DFT results

| Formula | Symmetry | Case | Functional | MLIP-predicted lowest ω_opt(Γ) (< 0 if imaginary) [cm-1] | Highest Γ-point phonon frequency without LO-TO splitting (machine-learning potential) [cm-1] | Lowest phonon frequency at cell-doubling wavevectors from a machine-learning potential (negative if imaginary) [cm-1] | MLIP minimum phonon frequency ω_min (negative if imaginary, otherwise 0) [cm-1] | MLIP maximum phonon frequency [cm-1] | ⟨ωph⟩ (ML potential) [cm-1] |
|---|---|---|---|---|---|---|---|---|---|
| CaMgGe | Pnma | element: Ge | a learned potential, harmonic, on a structure that the potential relaxed and DFT didn't | 96 | 273 | 66 | 0 | 288 | 173 |